## Cr3MnGaAl (P4mm)
DFT-LDA results
density of states within about 0.2 eV of the Fermi energy: 0.693 states/eV per atom

## hexagonal ordered Ta₀.₂₅Nb₀.₇₅N (No. 187), (112̄0) surface, 5.9 Å film
DFT (PBEsol) results
density of states within about 0.2 eV of the Fermi energy: 0.668 states/eV per atom

## orthorhombic B₄Nb₂ScV (No. 38), (010) surface, 8.3 Å film
RPBE results
density of states within about 0.2 eV of the Fermi energy: 0.692 states/eV per atom

## C54 titanium disilicide
r2SCAN meta-GGA results
density of states within about 0.2 eV of the Fermi energy: 0.346 states/eV per atom

## orthorhombic CaCdPt₂Sr (No. 44), (010) surface, 8.8 Å film
DFT (PBEsol) results
density of states within about 0.2 eV of the Fermi energy: 0.476 states/eV per atom

## W2MoN3 (P-6m2)
r2SCAN meta-GGA results
density of states within about 0.2 eV of the Fermi energy: 0.533 states/eV per atom

## MoReS4 (Pm), sheet, 1 layer
r2SCAN+rVV10 results
density of states within about 0.2 eV of the Fermi energy: 0.482 states/eV per atom

## V2CB, (110) film, about 8 Å thick ({100} on the underlying cubic axes), with Nb for the outermost V
DFT (PBE) results
density of states within about 0.2 eV of the Fermi energy: 0.376 states/eV per atom

## nickel(II) sulfide, (001) thin film, about 14 Å thick, with Te for the outermost S
DFT-LDA results
density of states within about 0.2 eV of the Fermi energy: 0.700 states/eV per atom

## rutile vanadium dioxide, (001) surface, 4.2 Å film
DFT (PBEsol) results
density of states within about 0.2 eV of the Fermi energy: 0.363 states/eV per atom
degree of spin polarisation around E_F: 97.69 %
maximum local spin moment: 0.577 μB

## Hf3Ti2N5 (C2/m), (100) surface, 18.2 Å film
DFT (PBE) results
density of states within about 0.2 eV of the Fermi energy: 0.444 states/eV per atom

## Au₂Ti, (001) thin film, about 13 Å thick, with Pd for the outermost Au
DFT (PBEsol) results
density of states within about 0.2 eV of the Fermi energy: 0.870 states/eV per atom
maximum local spin moment: 0.391 μB

## rhombohedral RhRu (No. 166), (112̄0) surface, 5.4 Å film
r2SCAN meta-GGA results
density of states within about 0.2 eV of the Fermi energy: 1.515 states/eV per atom

## trigonal vanadium diselenide (No. 164), two-dimensional structure, 2 layers
PBE+D3(BJ) results
remark: not the ground state
density of states within about 0.2 eV of the Fermi energy: 0.648 states/eV per atom
degree of spin polarisation around E_F: -7.43 %
maximum local spin moment: 0.441 μB

## orthorhombic B₂CoNi (No. 26), (010) surface, 11.7 Å film
DFT (PBE) results
density of states within about 0.2 eV of the Fermi energy: 0.538 states/eV per atom

## monoclinic MoW₂ (No. 12), (100) surface, 9.5 Å film
DFT (PBE) results
density of states within about 0.2 eV of the Fermi energy: 1.015 states/eV per atom

## Co2NiSi6 (P-3m1)
DFT-LDA results
density of states within about 0.2 eV of the Fermi energy: 0.228 states/eV per atom

## hexagonal IrLi (No. 187), (112̄0) surface, 4.0 Å film
RPBE results
density of states within about 0.2 eV of the Fermi energy: 1.085 states/eV per atom

## CoNi2Cu (Pmm2), (110) surface, 4.0 Å film
DFT (PBEsol) results
density of states within about 0.2 eV of the Fermi energy: 1.276 states/eV per atom
degree of spin polarisation around E_F: -68.90 %
maximum local spin moment: 1.835 μB

## tetragonal AlI₂Pd₅ (No. 139), two-dimensional structure, 2 layers
DFT (PBE) results
density of states within about 0.2 eV of the Fermi energy: 0.433 states/eV per atom

## trigonal SeSnTe (No. 156), (112̄0) surface, 6.2 Å film
r2SCAN meta-GGA results
density of states within about 0.2 eV of the Fermi energy: 0.282 states/eV per atom

## rhombohedral SSeTa (No. 160), two-dimensional structure, 2 layers
DFT-LDA results
density of states within about 0.2 eV of the Fermi energy: 0.645 states/eV per atom

## tetragonal CuO₂Sn (No. 99), two-dimensional structure, 1 layer
PBE+U+D3 results
remark: doubtful
density of states within about 0.2 eV of the Fermi energy: 0.230 states/eV per atom

## ordered Hf₀.₅Ti₀.₅Si, (010) thin film, about 10 Å thick (on the ordered crystal's own axes), with Ta for the outermost Hf
DFT (PBEsol) results
density of states within about 0.2 eV of the Fermi energy: 0.705 states/eV per atom
degree of spin polarisation around E_F: -3.50 %
maximum local spin moment: 0.045 μB